Calculated properties

Compound & Case & Theory & Remark & Result \\
\hline
ferroelectric LiNbO3 & Gd_{Li} & r²SCAN & this charge state isn't settled & nearest-neighbour distance dNN of Gd (neighbour: O), charge +1 2.17 Å; off-center distance of the Gd dopant, charge state +1 0.43 Å \\
MgAl2O4 spinel & Gd_{Al} & r²SCAN & - & nearest-neighbour distance dNN of Gd (neighbour: O), charge +1 2.14 Å; off-center distance of the Gd dopant, charge state +1 0.02 Å; nearest-neighbour distance dNN of Gd (neighbour: O), charge 0 2.21 Å; off-center distance of the Gd dopant, charge state 0 0.00 Å \\